LaRu2Si2 (space group I4/mmm, no. 139), (100) facet, thickness t = 4.2 Å | BLYP (remark: doubtful: it includes the strain energy of another functional's geometry) | surface energy: 1.43 J/m2
β-Ti3Au (space group Pm-3n), neutral Ti-on-Au antisite, 32-atom cell, Ti-rich | MACE-MPA-0 (machine-learned potential) | defect formation energy: 0.43 eV
TiTaSi4 (space group Amm2, no. 38), neutral Si on the Ti site, 30-site supercell, all Δμ = 0 relative to the elemental phases | r²SCAN | defect formation energy: 4.24 eV
Zr5C2N3 (space group R-3m) | LDA | density of states within about 0.4 eV of the Fermi level: 0.271 states/eV per atom
ordered Sb2Se0.5Te2.5 (space group C2/m, no. 12), (010) facet, thickness t = 4.2 Å | PBEsol | surface energy: 0.27 J/m2
α-NaH2N (space group Fddd, no. 70), neutral native N interstitial, supercell size: 32 atoms | r²SCAN | largest shift of a host atom: 0.947 Å
Zr2GeSiO8 (space group I-4, no. 82), substitutional Hf impurity at the Zr site (site 1 of 2), 1 of 4 replaced | MACE-MPA-0 (machine-learned potential) | substitution energy: -0.49 eV
LaSiGeTaO8 (space group I-4m2, no. 119) | HSE06@PBE | calculated band gap: 4.98 eV
SiO2, (0001)-oriented film, ~7 Å thick | HSE06@PBE | ionization energy: 9.84 eV
SiGe2N4 (space group P21/m, no. 11) | PBEsol | lattice constant a: 7.884 Å | lattice constant b: 3.024 Å | lattice constant c: 7.916 Å | density: 4.642 g/cm³ | mean distance to the nearest neighbour: 1.778 Å | β of the conventional cell: 119.6 °
wurtzite ZnTe (space group P63mc, no. 186) | PET-OMat-S+D3(BJ) (machine-learned potential) | energy of formation: -0.39 eV/atom; vs observed: ZnTe (cubic, F-43m): formation enthalpy = -120 kJ/mol
Li3PS4 (space group I-42m, no. 121), (100) facet, thickness t = 5.6 Å | PBE | mean distance to the nearest neighbour: 2.158 Å | distance between the film's outermost nuclei: 5.038 Å | shortest distance between two atoms: 2.011 Å